| Compound | Space group | Method | Remark | Result |
|---|---|---|---|---|
| InMg2N4P | Pmn2_1, orthorhombic | r2SCAN with HSE06 band edges | - | p-type pinning energy E_pin(p) − E_VBM 1.07 eV; EC − EF at the n-type dopability limit 0.27 eV |
| CaCu2S2 | P-3m1 | r2SCAN with HSE06 band edges | - | p-type pinning energy E_pin(p) − E_VBM -0.57 eV; EC − EF at the n-type dopability limit 1.55 eV |
| Ga4SbAs3 | P-43m | r2SCAN+rVV10 with HSE06 band edges | - | p-type pinning energy E_pin(p) − E_VBM -0.85 eV; EC − EF at the n-type dopability limit -0.53 eV |
| InMgS4Y | Imma, orthorhombic | r2SCAN with HSE06 band edges | - | p-type pinning energy E_pin(p) − E_VBM 1.30 eV; EC − EF at the n-type dopability limit -0.50 eV |
| CaSb2Zn2 | P-3m1, trigonal | r2SCAN+rVV10 with HSE06 band edges | - | p-type pinning energy E_pin(p) − E_VBM -0.86 eV; EC − EF at the n-type dopability limit 0.08 eV |
| Cu2SSiTe3Zn | Cm, monoclinic | r2SCAN with HSE06 band edges | - | p-type pinning energy E_pin(p) − E_VBM -0.16 eV; EC − EF at the n-type dopability limit 0.78 eV |
| Ca5P8 | C2/m, monoclinic | r2SCAN with HSE06 band edges | - | p-type pinning energy E_pin(p) − E_VBM -0.12 eV; EC − EF at the n-type dopability limit -0.23 eV |
| LaAs2P3 | P21/m | r2SCAN with HSE06 band edges | - | p-type pinning energy E_pin(p) − E_VBM -1.32 eV; EC − EF at the n-type dopability limit -0.44 eV |
| BaO3Zr | I4/mcm, tetragonal | r2SCAN with HSE06 band edges | - | p-type pinning energy E_pin(p) − E_VBM 0.86 eV; EC − EF at the n-type dopability limit -0.65 eV |
| BeSiP2 | I-42d | r2SCAN with HSE06 band edges | - | p-type pinning energy E_pin(p) − E_VBM -0.02 eV; EC − EF at the n-type dopability limit -0.39 eV |
| AgGeInTe4 | I-4, tetragonal | r2SCAN+rVV10 with HSE06 band edges | - | p-type pinning energy E_pin(p) − E_VBM 0.09 eV; EC − EF at the n-type dopability limit 0.33 eV |
| β-CN2Sr | - | r2SCAN with HSE06 band edges | - | p-type pinning energy E_pin(p) − E_VBM 1.20 eV; EC − EF at the n-type dopability limit -0.59 eV |
| Ga4SiO8 | C2/m | r2SCAN with HSE06 band edges | - | p-type pinning energy E_pin(p) − E_VBM 1.96 eV; EC − EF at the n-type dopability limit 1.46 eV |
| Sr4SbAsO | I4mm | r2SCAN+rVV10 with HSE06 band edges | - | p-type pinning energy E_pin(p) − E_VBM -0.35 eV; EC − EF at the n-type dopability limit -0.57 eV |
| CaBi4O9 | P2/c | r2SCAN with HSE06 band edges | - | p-type pinning energy E_pin(p) − E_VBM 1.05 eV |
| gamma-Si3N4 | Fd-3m | r2SCAN with HSE06 band edges | - | p-type pinning energy E_pin(p) − E_VBM 0.60 eV; EC − EF at the n-type dopability limit -0.01 eV |
| stannite Cu2S4SiZn | - | r2SCAN with HSE06 band edges | - | p-type pinning energy E_pin(p) − E_VBM 0.19 eV; EC − EF at the n-type dopability limit 1.39 eV |
| InSe3Si | P-31m, trigonal | r2SCAN+rVV10 with HSE06 band edges | - | p-type pinning energy E_pin(p) − E_VBM 0.46 eV; EC − EF at the n-type dopability limit -0.62 eV |
| AgPO3 | P21/c | r2SCAN with HSE06 band edges | only lower bounds | p-type pinning energy E_pin(p) − E_VBM 0.14 eV; EC − EF at the n-type dopability limit 1.57 eV |
| CClLaN2 | P2_1/m, monoclinic | r2SCAN with HSE06 band edges | - | p-type pinning energy E_pin(p) − E_VBM 2.03 eV; EC − EF at the n-type dopability limit 0.51 eV |
| In2P4Sr3 | Pnnm, orthorhombic | r2SCAN+rVV10 with HSE06 band edges | - | p-type pinning energy E_pin(p) − E_VBM -0.23 eV; EC − EF at the n-type dopability limit -0.50 eV |
| Sr2Zr3O8 | C2/m | r2SCAN with HSE06 band edges | only lower bounds | p-type pinning energy E_pin(p) − E_VBM 1.59 eV; EC − EF at the n-type dopability limit -0.11 eV |
| BiGeTe3 | P-31m | r2SCAN+rVV10 with HSE06 band edges | - | p-type pinning energy E_pin(p) − E_VBM -0.36 eV; EC − EF at the n-type dopability limit 0.10 eV |
| Janus SSeSn | - | r2SCAN+rVV10 with HSE06 band edges | - | p-type pinning energy E_pin(p) − E_VBM 0.44 eV; EC − EF at the n-type dopability limit -0.87 eV |